Calculated properties

We ran r²SCAN+rVV10 on HfCl4 adsorbed on a full inhibitor layer of 1-hexyne (bound by BuCCH → C6H9* + ½ H2; 6.3 per nm²), less one molecule per cell, on bare Ru(0001) surface (1.57 nm² cell) (remark: not checked against measurements) and found that its energy of molecular adsorption, with negative values meaning bound is -0.37 eV. We ran HSE06-D3(BJ)//r²SCAN+rVV10 on bis(acetylacetonato)dicarbonylruthenium adsorbed on a full inhibitor layer of (dimethylamino)trimethylsilane (bound by SiMe3(NMe2) + H* → SiC3H9* + C2H7N; 2.8 per nm²), less one molecule per cell, on amorphous SiO2 with 4.1 OH per nm² (1.45 nm² cell) (remark: not checked against measurements; crowded by its periodic images; one patch of a glass that a learned potential made; the slab has a lower form) and found that its energy of molecular adsorption, with negative values meaning bound is -0.78 eV.